Ca2P2S6 in P2_1/c, Se(S) defect, crystallographic site 4e at (0.27, 0.69, 0.95), synthesis conditions most favoring the defect
functional: r²SCAN with HSE06 band edges
remark: further charges may be stable
formation energy for EF in the middle of the band gap: 0.01 eV

DyPdGa2 in Cmcm, (110) surface, ending in Dy over Pd
functional: DFT (r2SCAN)
Δz of surface Dy (positive away from the slab center): -0.25 Å

C8H20Cl4N2Pb in P2_1/c, O(Cl) defect, 4e site (0.23, 0.07, 0.15)
functional: r²SCAN+rVV10 with HSE06 band edges
remark: further charges may be stable; By its imaginary polar vibration the perfect crystal would distort at 0 K, and these numbers are for the undistorted form
acceptor ionization energy (−/0): 1.00 eV
charge-state transition level (−/0) under the CBM: 2.89 eV

D03 CoFe3, single tungsten impurity atom
functional: DFT (r2SCAN)
remark: it replaces Co
heat of solution ΔH_sol at the solubility limit: 0.79 eV
solute relaxation volume: 4.2 Å³ per solute atom
impurity moment μ_imp: -0.7 μ_B